Task: estimate the ωB97M-V//ωB97X-D3(BJ) result for the gas-phase dissociation ZrPh(OMe)3⁻ → ZrPh(OMe)2⁻ + OCH3 (remark: not checked against measurements; a ground state's spin is unsure; the ion is at best metastable).
Answer: dissociation energy D_0 4.48 eV

Task: estimate the ωB97M-V//ωB97X-D3(BJ) result for the gas-phase dissociation Sb(SiMe3)Cl2⁻ → Sb(SiMe3)Cl⁻ + Cl (remark: not checked against measurements).
Answer: dissociation energy D_0 3.35 eV

Q: What does ωB97M-V//ωB97X-D3(BJ) give for the gas-phase dissociation SiCpF2⁻ → SiCpF⁻ (rearranged) + F (remark: not checked against measurements)?
A: The dissociation energy D_0 is 6.52 eV.

Task: estimate the ωB97M-V//ωB97X-D3(BJ) result for the gas-phase dissociation CoCp(C2Me2)⁺ → Co(C2Me2)⁺ + Cp (C2Me2: 2-butyne) (remark: not checked against measurements).
Answer: dissociation energy D_0 3.19 eV